First-principles data

We ran r2SCAN on the neutral selenium vacancy (V_Se) in Bi2Cu2O2SeS (P4mm) (Se-rich) and found that its unrelaxed formation energy is 3.09 eV and its change of net moment is 0.0 μB.
We ran r2SCAN on the neutral copper vacancy (V_Cu) in ZrCuSn2 (P4/nmm) (Cu-rich) and found that its unrelaxed formation energy is 0.68 eV and its change of net moment is 0.0 μB.
When a neutral Rh vacancy in Ag2RhF6 (P42/mnm) (Rh-rich) is calculated with r2SCAN, the unrelaxed formation energy is 8.59 eV and the change of net moment is -1 μB.
We ran r²SCAN+rVV10 on the neutral arsenic vacancy (V_As) in Ba3Zn2As4 (C2/m) (site 4i at 0.49 0 0.32, As-rich) and found that its unrelaxed formation energy is 2.01 eV and its change of net moment is 0.0 μB.
We ran r2SCAN on the neutral rhenium vacancy (V_Re) in GdRe4Si2 (Pnnm) (site 4g at 0.15 0.39 0, Re-rich) and found that its unrelaxed formation energy is 3.36 eV and its change of net moment is 0.1 μB.
We ran r2SCAN on a neutral Cu vacancy in CuBS2 (I-42d) (Cu-rich) and found that its unrelaxed formation energy is 0.62 eV.
When the neutral oxygen vacancy (V_O) in 6H-perovskite Ba3ZnSb2O9 (site 12k at 0.17 0.34 0.58, O-rich) is calculated with r2SCAN, the unrelaxed formation energy is 4.30 eV and the change of net moment is 0.0 μB.
We ran r²SCAN+rVV10 on the neutral hydrogen vacancy (V_H) in C12H11CdCl2N5O3 (P-1) (site 2i at 0.26 0.92 0.01, H-rich) and found that its unrelaxed formation energy is 2.47 eV and its change of net moment is 1 μB.
We ran r²SCAN+U on the neutral tellurium vacancy (V_Te) in Fe2TeO6 (P42/mnm) (Te-rich) and found that its unrelaxed formation energy is 13.62 eV and its change of net moment is 2 μB.
When the neutral cadmium vacancy (V_Cd) in CdSiAsP (I212121) (Cd-rich) is calculated with r2SCAN, the unrelaxed formation energy is 3.19 eV.
When the neutral silicon vacancy (V_Si) in Mn5Si3-type Zr5Si3 (P63/mcm) (Si-rich) is calculated with r2SCAN, the unrelaxed formation energy is 4.21 eV.
When the neutral zirconium vacancy (V_Zr) in Zr2Ga3 (Fdd2) (Zr-rich) is calculated with r2SCAN, the unrelaxed formation energy is 3.53 eV and the change of net moment is 0.0 μB.
When the neutral strontium vacancy (V_Sr) in Sr2IrO4 (I41/acd) (Sr-rich) is calculated with r2SCAN, the unrelaxed formation energy is 7.09 eV and the change of net moment is 2.2 μB.
When the neutral calcium vacancy (V_Ca) in Ba3Ca2Si2N6 (C2/c) (Ca-rich) is calculated with r2SCAN, the unrelaxed formation energy is 6.35 eV.
We ran r2SCAN on the neutral neodymium vacancy (V_Nd) in filled skutterudite NdOs4Sb12 (Nd-rich) and found that its unrelaxed formation energy is 4.19 eV and its change of net moment without 4f moments is 0.0 μB.
We ran r2SCAN on the neutral oxygen vacancy (V_O) in Sr2WO5 (Pnma) (site 4a at 0 0 0, O-rich) (remark: Another defect let the crystal relax to a form that is 2 meV per atom lower, so the crystal is unstable at 0 K, and these numbers are for the undistorted form) and found that its unrelaxed formation energy is 6.10 eV and its change of net moment is 0.0 μB.
We ran r2SCAN on the neutral antimony vacancy (V_Sb) in Mg2Ir3Sb (P-3m1) (Sb-rich) (remark: ends as Ir on Sb's site beside a vacancy of Ir) and found that its unrelaxed formation energy is 2.50 eV and its change of net moment is 0.0 μB.
We ran r2SCAN on the neutral platinum vacancy (V_Pt) in Zr3Pt4 (R-3) (site 3a at 0 0 0, Pt-rich) and found that its unrelaxed formation energy is 1.80 eV and its change of net moment is 0.0 μB.
We ran r2SCAN on a neutral Fe vacancy in FeTe2 (Pa-3) (Fe-rich) and found that its unrelaxed formation energy is 0.36 eV and its change of net moment is 3.9 μB.
When a neutral B vacancy in CaB2C2 (I4/mcm) (B-rich) is calculated with r2SCAN, the unrelaxed formation energy is 5.46 eV and the change of net moment is 1 μB.
We ran r2SCAN on the neutral magnesium vacancy (V_Mg) in Mg2SiO4 (Cmc21) (site 4a at 0 0.36 0.17, Mg-rich) and found that its unrelaxed formation energy is 9.05 eV and its change of net moment is 2 μB.
We ran r2SCAN on the neutral tantalum vacancy (V_Ta) in M'-GdTaO4 (Ta-rich) and found that its unrelaxed formation energy is 19.03 eV and its change of net moment is 3 μB.
We ran r2SCAN on the neutral gallium vacancy (V_Ga) in GaSiO3 (P-31m) (Ga-rich) and found that its unrelaxed formation energy is 7.96 eV.
We ran r2SCAN on a neutral Ir vacancy in Ba4Ir6O19 (I23) (Ir-rich) and found that its unrelaxed formation energy is 7.35 eV and its change of net moment is 4.4 μB.